[r2SCAN on HSE06 geometries] diamond cubic Si (Fd-3m), Ag on Si's site, charge 0, spin 1/2, about Cs symmetry, nucleus: Ag with 4 Si at 2.45 to 2.48 Å, part of the defect, 2.47 Å from the atom with the most spin (remark: transition-metal guests' couplings missed their lab check; not the lowest state that a search found; not HSE06's ground state; may be spin-contaminated; sensitive to the k-mesh; rough, as it's sensitive to the k-mesh): axial ¹⁰⁷Ag hyperfine coupling b (A∥ = a + 2b) = 31.7 MHz
[PBEsol on HSE06 geometries] α-quartz SiO2 (P3221), Ag on Si's site, charge 0, spin 1/2, about C2 symmetry, nucleus: Ag with 4 O at 1.89 to 2.05 Å, part of the defect, 2.05 Å from the atom with the most spin (remark: transition-metal guests' couplings missed their lab check; HSE06, which gave the structure, may spread the hole too far; the orbital term is left out, and may be large): axial ¹⁰⁷Ag hyperfine coupling b (A∥ = a + 2b) = 17.2 MHz